Calculated properties

## PtNiGe2 (space group P21/m), (010) surface, 3.6 Å film
LDA results
work function φ: 5.04 eV

## La4Sb3 (space group I-43d, cubic), neutral antimony monovacancy, 28-site supercell
PBE+D4 results
density of states within about 0.4 eV of the Fermi energy: 0.977 states/eV per atom

## (11-20) InAlPAs surface (space group R3m, rhombohedral), d_slab = 6.2 Å
HSE06@PBE results
VBM depth below vacuum: 5.66 eV

## InGa3AlN5 (space group Cm), neutral Al interstitial, 30-atom cell, from the pure elements
MACE-MPA-0 (machine-learned potential) results
defect formation enthalpy ΔH_f: 3.29 eV

## white tin (Sn), (110) surface plane, d_slab = 10.3 Å
PBEsol results
mean nearest-neighbour (NN) spacing: 2.966 Å
separation of the film's two opposite outermost atomic planes: 8.079 Å
shortest interatomic distance d_min: 2.949 Å

## (110) RhPtPb4 surface (space group Cmme, orthorhombic), d_slab = 5.1 Å
PBE results
work function φ: 3.93 eV

## HfPtS4 (space group P2/m, monoclinic)
LDA (VWN) results
remark: doubtful: the cell's symmetry or starting geometry may have kept it from a lower structure
harmonic mean of the directional hole effective masses: 0.556 m_0

## zincblende GaSb (space group F-43m, cubic), neutral antimony antisite on the gallium site, supercell of 32 atoms, under antimony-rich conditions
PET-OMat-S (machine-learned potential) results
defect formation enthalpy ΔH_f: 1.24 eV

## ordered W0.5Mo0.5Si2 (space group C2/m, monoclinic)
LDA results
length of lattice vector a: 8.421 Å
b: 3.187 Å
lattice parameter c: 6.374 Å
mass density: 8.224 g/cm^3
mean nearest-neighbour (NN) spacing: 2.580 Å
lattice angle β of the conventional cell: 112.2 °

## Cu2O (space group Pn-3m, cubic), nitrogen replacing oxygen, 1-in-8 replacement
PBEsol results
energy of substitution: 2.26 eV

## In2AlN3 (space group P3m1, trigonal), neutral indium monovacancy (site 2 of 2), 24-atom simulation cell, with respect to the elemental phases
PBEsol results
remark: doubtful: the cell isn't fully relaxed
defect formation enthalpy ΔH_f: 6.08 eV

## L12 AgAu3
PW91 results
atomic volume: 18.2 A^3/atom